Relaxed structures from a DFT study of Fe on Ga's site at the Ga core of the 90° Shockley partial in GaSb (F-43m)

They can include metastable forms and reference structures, such as a clean host or a free molecule. Learned potentials proposed many of the starting structures, and made any amorphous part.

The defect in the dipole's cell (FeGa287Sb288, charge +1, net moment 4 μB), relaxed in r2SCAN:
576
Lattice="21.2393 -21.3152 0.0118 23.7565 21.3152 -0.032 0 0 17.3492" pbc="T T T"
Sb 22.136 -18.205 0.02
Ga 24.611 -17.305 0.023
Sb 16.978 -14.642 0.013
Sb 24.495 -14.649 0.013
Ga 19.487 -13.75 0.016
Ga 26.958 -13.714 0.008
Sb 11.883 -11.105 0.022
Sb 19.446 -11.087 0.008
Sb 26.924 -11.073 0
Ga 21.955 -10.206 0.005
Sb 21.984 -7.546 0.001
Ga 24.492 -6.654 -0.002
Ga 31.922 -6.699 0.013
Ga 9.347 -6.592 0.018
Sb 24.606 -3.994 -0.006
Sb 31.97 -4.049 0.011
Sb 9.289 -3.908 0.019
Ga 4.17 -3.105 0.026
Sb 19.948 -0.458 -0.009
Ga 1.26 0.454 0.043
Fe 14.476 0.561 0.042
Sb 8.288 3.133 0.004
Sb 22.833 3.101 -0.012
Sb 38.355 3.059 0.006
Ga 25.363 4.013 -0.01
Ga 40.853 4.014 -0.006
Sb 18.016 6.631 -0.009
Sb 33.095 6.599 0.023
Sb 25.494 6.671 -0.006
Ga 20.512 7.528 -0.012
Ga 35.628 7.514 -0.005
Ga 28.021 7.554 0
Sb 20.56 10.185 -0.003
Sb 28.073 10.221 -0.002
Ga 15.617 11.051 0.021
Ga 23.05 11.094 -0.01
Ga 30.594 11.112 0.013
Sb 23.027 13.754 -0.011
Sb 30.589 13.791 -0.002
Ga 18.062 14.574 -0.017
Ga 25.522 14.651 -0.011
Sb 25.427 17.311 -0.015
Ga 20.413 18.181 -0.015
Sb 3.815 -0.448 0.12
Ga 8.89 0.509 0.126
Ga 33.07 3.906 0.067
Sb 15.59 13.686 0.064
Ga 34.471 -3.261 0.186
Sb 34.991 -0.682 0.695
Ga 12.606 0.739 1.81
Sb 37.631 -0.658 1.919
Sb 13.222 -3.906 2.031
Sb 30.63 -11.086 2.145
Ga 13.17 -6.592 2.108
Ga 15.799 -3.028 2.113
Sb 31.1 -0.498 2.115
Sb 23.699 -0.446 2.136
Sb 16.049 -0.342 2.052
Ga 18.658 0.451 2.103
Ga 26.257 0.461 2.084
Ga 42.53 0.47 2.142
Sb 19.085 3.088 2.145
Sb 26.621 3.105 2.144
Sb 11.836 3.254 2.1
Ga 21.601 3.992 2.146
Ga 7.041 4.07 2.149
Ga 14.296 4.138 2.145
Ga 9.417 7.605 2.104
Sb 21.666 17.287 2.15
Ga 24.136 18.193 2.149
Sb 18.398 -18.195 2.181
Ga 20.888 -17.293 2.187
Sb 20.758 -14.641 2.179
Sb 28.195 -14.61 2.161
Ga 15.66 -13.803 2.182
Ga 23.25 -13.754 2.178
Sb 15.653 -11.114 2.173
Sb 23.204 -11.099 2.17
Ga 33.131 -10.281 2.158
Ga 10.621 -10.18 2.195
Ga 18.175 -10.21 2.178
Ga 25.692 -10.201 2.171
Sb 33.119 -7.657 2.162
Sb 10.633 -7.482 2.187
Sb 18.211 -7.534 2.178
Sb 25.717 -7.55 2.164
Ga 20.74 -6.658 2.17
Ga 28.21 -6.669 2.158
Sb 5.49 -3.958 2.199
Sb 20.855 -3.995 2.17
Sb 28.302 -4.014 2.156
Ga 38.011 -3.273 2.167
Ga 30.797 -3.156 2.182
Ga 23.382 -3.096 2.157
Ga 8.005 -3.011 2.225
Ga 5.165 0.466 2.243
Sb 4.614 3.1 2.178
Ga 36.937 3.853 2.167
Ga 29.196 3.965 2.155
Sb 21.741 6.648 2.157
Sb 29.289 6.639 2.159
Sb 36.886 6.562 2.157
Sb 14.357 6.752 2.164
Ga 31.836 7.497 2.204
Ga 16.85 7.558 2.168
Ga 24.246 7.558 2.158
Sb 16.858 10.19 2.183
Sb 24.302 10.219 2.161
Sb 31.866 10.193 2.179
Ga 19.334 11.084 2.165
Ga 26.811 11.117 2.162
Sb 19.298 13.731 2.166
Sb 26.801 13.782 2.16
Ga 21.772 14.634 2.158
Ga 29.313 14.689 2.168
Sb 23.798 20.852 2.162
Ga 35.594 -6.814 2.274
Sb 34.287 3.007 2.29
Sb 35.566 -4.184 2.375
Sb 7.801 -0.337 2.409
Ga 33.547 0.442 2.608
Sb 12.664 -0.465 4.148
Sb 41.244 -0.467 4.247
Ga 29.863 0.447 4.234
Ga 38.666 0.449 4.201
Sb 16.975 -14.657 4.344
Sb 24.487 -14.656 4.347
Ga 19.485 -13.763 4.344
Ga 26.961 -13.76 4.345
Sb 19.45 -11.101 4.338
Sb 26.909 -11.116 4.336
Ga 14.397 -10.176 4.334
Ga 21.957 -10.216 4.337
Ga 29.389 -10.244 4.321
Sb 21.99 -7.557 4.33
Sb 29.383 -7.614 4.326
Sb 14.414 -7.483 4.312
Ga 31.884 -6.847 4.33
Ga 24.491 -6.656 4.329
Ga 16.949 -6.595 4.331
Sb 31.884 -4.231 4.326
Sb 24.604 -4.001 4.32
Sb 17.027 -3.91 4.329
Ga 12.044 -3.073 4.258
Ga 19.6 -3.079 4.325
Ga 27.109 -3.106 4.319
Sb 3.81 -0.451 4.345
Sb 27.372 -0.453 4.289
Sb 19.851 -0.425 4.325
Ga 1.286 0.459 4.323
Ga 22.441 0.455 4.303
Sb 15.423 3.1 4.299
Sb 22.83 3.099 4.311
Sb 38.325 3.092 4.32
Ga 17.913 3.985 4.328
Ga 25.367 4.001 4.308
Ga 40.85 3.999 4.309
Ga 10.632 4.158 4.307
Sb 18.031 6.638 4.338
Sb 25.499 6.665 4.319
Sb 10.646 6.774 4.272
Ga 20.52 7.532 4.329
Ga 35.629 7.498 4.337
Ga 13.13 7.601 4.335
Ga 28.027 7.554 4.321
Sb 13.124 10.223 4.336
Sb 20.562 10.184 4.329
Sb 28.082 10.227 4.326
Ga 23.049 11.093 4.331
Ga 30.606 11.13 4.338
Sb 23.021 13.75 4.328
Sb 30.617 13.819 4.333
Ga 18.062 14.595 4.344
Ga 25.513 14.643 4.325
Sb 25.405 17.3 4.319
Ga 20.421 18.197 4.314
Sb 22.14 -18.205 4.353
Ga 24.614 -17.305 4.359
Sb 11.883 -11.117 4.356
Ga 9.383 -6.529 4.367
Sb 39.227 -4.073 4.36
Sb 9.392 -3.821 4.376
Ga 4.136 -3.114 4.352
Ga 15.165 0.427 4.416
Sb 30.427 3.061 4.351
Sb 8.19 3.232 4.358
Sb 33.089 6.588 4.405
Ga 15.624 11.032 4.362
Sb 15.61 13.659 4.403
Ga 34.293 -3.287 4.54
Ga 33.053 3.893 4.465
Ga 8.794 0.673 4.735
Sb 33.8 -0.694 5.066
Ga 11.025 0.68 5.825
Sb 31.144 -0.668 6.255
Sb 37.678 -0.506 6.435
Ga 42.515 0.453 6.419
Sb 11.818 3.163 6.412
Sb 18.369 -18.209 6.514
Ga 20.866 -17.31 6.519
Sb 20.744 -14.654 6.517
Sb 28.185 -14.605 6.533
Ga 15.709 -13.753 6.513
Ga 23.239 -13.768 6.517
Sb 15.679 -11.083 6.497
Sb 23.192 -11.112 6.51
Sb 30.629 -11.085 6.493
Ga 10.622 -10.186 6.526
Ga 18.196 -10.194 6.499
Ga 25.68 -10.216 6.503
Ga 33.121 -10.249 6.518
Sb 25.698 -7.567 6.501
Sb 33.115 -7.623 6.526
Sb 10.634 -7.491 6.531
Sb 18.227 -7.526 6.484
Ga 20.751 -6.653 6.492
Ga 28.19 -6.704 6.496
Ga 13.171 -6.585 6.507
Sb 28.252 -4.062 6.496
Sb 5.429 -4.012 6.518
Sb 20.868 -3.993 6.476
Sb 13.221 -3.896 6.506
Ga 30.743 -3.27 6.474
Ga 37.972 -3.171 6.509
Ga 7.918 -3.06 6.528
Ga 23.393 -3.095 6.484
Ga 15.811 -3.018 6.544
Sb 23.695 -0.444 6.464
Ga 26.217 0.478 6.464
Sb 4.589 3.112 6.527
Sb 19.117 3.09 6.497
Sb 26.595 3.118 6.488
Ga 14.301 4.027 6.48
Ga 21.626 3.989 6.487
Ga 29.152 4 6.487
Ga 37.044 3.982 6.528
Ga 7.026 4.076 6.549
Sb 21.753 6.648 6.496
Sb 36.953 6.65 6.504
Sb 14.33 6.669 6.487
Sb 29.271 6.663 6.5
Ga 16.819 7.533 6.507
Ga 24.256 7.546 6.492
Ga 31.811 7.535 6.54
Ga 9.417 7.599 6.462
Sb 16.847 10.172 6.529
Sb 24.3 10.205 6.496
Sb 31.856 10.215 6.516
Ga 19.331 11.061 6.499
Ga 26.805 11.092 6.496
Sb 19.308 13.706 6.497
Sb 26.778 13.753 6.494
Ga 21.773 14.644 6.494
Ga 29.282 14.644 6.496
Sb 21.67 17.302 6.488
Ga 24.143 18.206 6.488
Sb 23.83 20.869 6.463
Ga 35.602 -6.801 6.577
Sb 35.574 -4.17 6.645
Sb 7.334 -0.443 6.637
Ga 18.678 0.448 6.564
Ga 4.859 0.451 6.578
Sb 34.521 3.059 6.635
Sb 16.091 -0.36 6.744
Ga 35.246 0.488 6.943
Sb 11.044 -0.429 8.273
Ga 30.114 0.451 8.533
Sb 14.452 -7.536 8.647
Ga 11.711 -3.026 8.567
Sb 20.02 -0.467 8.648
Sb 27.52 -0.451 8.574
Sb 41.414 -0.466 8.634
Ga 38.922 0.432 8.555
Ga 22.525 0.457 8.64
Sb 30.458 3.091 8.63
Ga 10.677 4.105 8.589
Sb 10.644 6.729 8.619
Sb 22.119 -18.209 8.696
Ga 24.589 -17.306 8.698
Sb 16.981 -14.646 8.688
Sb 24.487 -14.65 8.689
Ga 19.489 -13.751 8.688
Ga 26.95 -13.713 8.687
Sb 11.882 -11.11 8.698
Sb 19.447 -11.087 8.677
Sb 26.92 -11.071 8.677
Ga 14.408 -10.212 8.672
Ga 21.956 -10.205 8.677
Ga 29.407 -10.191 8.657
Sb 21.984 -7.544 8.668
Sb 29.426 -7.55 8.668
Ga 16.987 -6.658 8.666
Ga 24.49 -6.65 8.668
Ga 31.922 -6.698 8.687
Ga 9.304 -6.637 8.697
Sb 39.22 -4.099 8.654
Sb 9.214 -3.972 8.703
Sb 17.109 -3.998 8.652
Sb 24.604 -3.989 8.66
Sb 31.97 -4.047 8.686
Ga 4.152 -3.109 8.701
Ga 19.658 -3.113 8.66
Ga 27.114 -3.093 8.658
Ga 1.239 0.449 8.721
Sb 8.267 3.108 8.675
Sb 22.846 3.104 8.66
Sb 38.358 3.058 8.682
Sb 15.521 3.241 8.675
Ga 33.066 3.904 8.741
Ga 25.37 4.011 8.662
Ga 40.857 4.01 8.669
Ga 17.998 4.062 8.667
Sb 33.093 6.597 8.697
Sb 18.067 6.692 8.674
Sb 25.495 6.667 8.667
Ga 28.017 7.544 8.674
Ga 35.626 7.511 8.67
Ga 13.129 7.566 8.652
Ga 20.551 7.568 8.666
Sb 13.128 10.19 8.657
Sb 20.577 10.213 8.673
Sb 28.061 10.207 8.672
Ga 15.613 11.052 8.697
Ga 23.064 11.109 8.665
Ga 30.579 11.088 8.688
Sb 15.591 13.687 8.739
Sb 23.029 13.764 8.664
Sb 30.556 13.758 8.674
Ga 18.064 14.576 8.658
Ga 25.52 14.653 8.665
Sb 25.415 17.31 8.661
Ga 20.418 18.183 8.66
Sb 3.778 -0.454 8.793
Ga 8.579 0.429 8.787
Ga 34.473 -3.26 8.861
Ga 14.943 0.685 8.993
Sb 34.994 -0.681 9.37
Ga 12.667 0.671 10.014
Sb 37.635 -0.658 10.593
Sb 13.237 -3.873 10.68
Sb 11.88 3.159 10.71
Sb 28.188 -14.62 10.835
Sb 15.657 -11.122 10.847
Sb 23.202 -11.097 10.845
Sb 30.624 -11.082 10.819
Ga 33.127 -10.279 10.832
Ga 25.689 -10.196 10.847
Sb 33.118 -7.655 10.837
Sb 18.22 -7.546 10.85
Sb 25.712 -7.544 10.839
Ga 20.745 -6.663 10.843
Ga 28.206 -6.664 10.834
Ga 13.178 -6.564 10.771
Sb 20.87 -4.001 10.841
Sb 28.296 -4.009 10.831
Ga 38.012 -3.273 10.842
Ga 15.865 -3.053 10.795
Ga 23.394 -3.094 10.831
Sb 31.089 -0.496 10.787
Sb 23.722 -0.444 10.811
Ga 18.912 0.447 10.841
Ga 26.27 0.463 10.759
Ga 42.541 0.469 10.83
Sb 19.148 3.103 10.834
Sb 26.623 3.108 10.822
Ga 36.936 3.852 10.842
Ga 21.641 4.003 10.833
Ga 29.196 3.966 10.832
Ga 7.023 4.055 10.803
Ga 14.289 4.153 10.806
Sb 29.29 6.64 10.835
Sb 36.885 6.56 10.832
Sb 21.762 6.658 10.834
Sb 14.356 6.761 10.84
Ga 9.406 7.611 10.772
Ga 16.85 7.568 10.843
Ga 24.259 7.563 10.836
Sb 24.305 10.221 10.837
Ga 19.336 11.091 10.842
Ga 26.81 11.113 10.839
Sb 19.3 13.737 10.843
Sb 26.792 13.776 10.837
Ga 21.775 14.638 10.836
Ga 29.3 14.675 10.846
Sb 21.667 17.291 10.829
Ga 24.137 18.196 10.832
Sb 18.398 -18.197 10.862
Ga 20.886 -17.294 10.868
Sb 20.756 -14.64 10.857
Ga 15.661 -13.808 10.856
Ga 23.248 -13.753 10.856
Ga 10.624 -10.175 10.87
Ga 18.18 -10.218 10.851
Sb 10.64 -7.478 10.856
Ga 35.593 -6.813 10.948
Sb 5.462 -3.975 10.877
Ga 30.794 -3.154 10.856
Ga 7.967 -3.035 10.914
Sb 16.427 -0.438 10.865
Ga 5.085 0.457 10.946
Sb 4.593 3.098 10.853
Ga 31.837 7.498 10.88
Sb 16.86 10.198 10.859
Sb 31.868 10.193 10.854
Sb 23.813 20.856 10.862
Sb 35.566 -4.183 11.05
Sb 34.283 3.007 10.964
Sb 7.668 -0.373 11.116
Ga 33.54 0.442 11.278
Sb 12.719 -0.395 12.514
Ga 12.088 -2.983 12.901
Sb 41.242 -0.467 12.927
Ga 29.861 0.447 12.913
Ga 38.664 0.449 12.878
Sb 15.441 3.088 12.939
Ga 10.652 4.14 12.88
Sb 10.65 6.76 12.921
Sb 22.143 -18.205 13.038
Ga 24.617 -17.306 13.04
Sb 16.975 -14.657 13.021
Sb 24.488 -14.656 13.026
Ga 19.485 -13.762 13.023
Ga 26.962 -13.761 13.017
Sb 11.884 -11.116 13.03
Sb 19.449 -11.101 13.017
Sb 26.908 -11.116 13.011
Ga 14.398 -10.175 13.003
Ga 21.957 -10.215 13.015
Ga 29.388 -10.243 12.996
Sb 21.989 -7.556 13.009
Sb 29.381 -7.612 13.001
Sb 14.421 -7.483 12.971
Ga 31.883 -6.846 13.005
Ga 24.49 -6.654 13.007
Ga 16.964 -6.622 13.013
Ga 9.396 -6.511 13.032
Sb 31.881 -4.23 13
Sb 39.227 -4.072 13.037
Sb 17.062 -3.951 13.005
Sb 24.604 -3.998 13
Sb 9.428 -3.8 13.033
Ga 4.14 -3.113 13.04
Ga 19.629 -3.093 13.003
Ga 27.108 -3.103 12.998
Sb 27.369 -0.449 12.974
Ga 15.202 0.407 13.024
Ga 1.3 0.46 13.04
Ga 22.529 0.454 13.017
Sb 22.849 3.104 13.004
Sb 30.426 3.062 13.029
Sb 38.324 3.092 12.996
Sb 8.205 3.222 13.004
Ga 17.919 3.986 12.993
Ga 25.379 4.007 12.995
Ga 40.849 4 12.988
Sb 18.037 6.639 13.005
Sb 25.508 6.67 12.999
Ga 20.524 7.535 13
Ga 35.629 7.499 13.012
Ga 13.127 7.607 13
Ga 28.033 7.56 13
Sb 13.121 10.229 13.012
Sb 20.565 10.186 13.004
Sb 28.088 10.233 13.002
Ga 15.623 11.035 13.036
Ga 23.051 11.096 13.006
Ga 30.612 11.139 13.013
Sb 23.023 13.752 13.005
Sb 30.628 13.829 13.005
Ga 18.062 14.596 13.02
Ga 25.515 14.645 13.005
Sb 25.408 17.302 13.001
Ga 20.421 18.198 12.992
Sb 3.829 -0.449 13.089
Sb 19.983 -0.447 13.064
Ga 33.052 3.893 13.14
Sb 33.089 6.589 13.081
Sb 15.609 13.661 13.079
Ga 34.291 -3.286 13.214
Ga 8.805 0.657 13.365
Sb 33.796 -0.693 13.737
Ga 11.131 0.721 14.271
Sb 31.144 -0.67 14.932
Sb 11.81 3.197 15.026
Sb 13.248 -3.888 15.14
Sb 37.671 -0.506 15.108
Ga 42.508 0.455 15.102
Ga 14.297 4.024 15.103
Sb 14.333 6.669 15.15
Ga 9.433 7.587 15.12
Sb 18.371 -18.207 15.193
Ga 20.868 -17.308 15.2
Sb 20.745 -14.652 15.196
Sb 28.198 -14.604 15.203
Ga 23.24 -13.766 15.194
Ga 15.707 -13.75 15.188
Sb 15.677 -11.079 15.171
Sb 23.192 -11.11 15.187
Sb 30.635 -11.093 15.162
Ga 10.626 -10.177 15.199
Ga 18.196 -10.196 15.183
Ga 25.681 -10.216 15.177
Ga 33.122 -10.246 15.193
Sb 25.698 -7.568 15.177
Sb 33.113 -7.621 15.201
Sb 10.646 -7.479 15.195
Sb 18.228 -7.532 15.174
Ga 20.753 -6.657 15.175
Ga 28.19 -6.705 15.173
Ga 13.182 -6.575 15.158
Sb 28.251 -4.063 15.173
Sb 5.464 -3.992 15.195
Sb 20.87 -3.999 15.169
Ga 30.742 -3.271 15.15
Ga 37.969 -3.171 15.183
Ga 7.969 -3.053 15.193
Ga 23.396 -3.099 15.171
Ga 15.829 -3.021 15.187
Sb 23.721 -0.45 15.186
Ga 18.662 0.436 15.215
Ga 26.236 0.479 15.166
Sb 4.619 3.114 15.204
Sb 19.092 3.078 15.172
Sb 26.603 3.121 15.173
Ga 21.609 3.987 15.17
Ga 29.158 4.004 15.168
Ga 37.043 3.983 15.203
Ga 7.057 4.078 15.199
Sb 21.747 6.645 15.17
Sb 29.275 6.668 15.178
Sb 36.953 6.651 15.178
Ga 16.818 7.53 15.172
Ga 24.253 7.548 15.169
Ga 31.814 7.541 15.217
Sb 16.847 10.17 15.202
Sb 24.303 10.208 15.172
Sb 31.862 10.223 15.191
Ga 19.33 11.058 15.173
Ga 26.811 11.101 15.172
Sb 19.307 13.703 15.173
Sb 26.793 13.764 15.17
Ga 21.772 14.642 15.171
Ga 29.302 14.661 15.171
Sb 21.67 17.3 15.166
Ga 24.143 18.205 15.168
Sb 23.821 20.867 15.154
Ga 35.601 -6.8 15.252
Sb 35.571 -4.17 15.32
Ga 4.974 0.463 15.298
Sb 34.52 3.059 15.309
Sb 7.504 -0.422 15.388
Sb 16.058 -0.358 15.387
Ga 35.241 0.488 15.616
Sb 11.597 -0.316 16.841
Ga 11.825 -2.988 17.241
Ga 30.126 0.45 17.214
Ga 38.911 0.433 17.228
Ga 10.693 4.116 17.234
Ga 14.407 -10.204 17.345
Ga 29.414 -10.2 17.329
Sb 29.429 -7.557 17.341
Sb 14.445 -7.525 17.316
Ga 16.978 -6.643 17.346
Sb 39.216 -4.101 17.328
Sb 17.085 -3.975 17.334
Ga 19.638 -3.108 17.34
Ga 27.116 -3.096 17.338
Sb 27.536 -0.455 17.264
Sb 41.397 -0.469 17.305
Ga 22.478 0.457 17.331
Sb 15.368 3.087 17.326
Sb 30.465 3.091 17.307
Ga 17.877 3.976 17.328
Sb 10.662 6.738 17.292
Ga 13.146 7.567 17.321
Sb 13.133 10.192 17.33
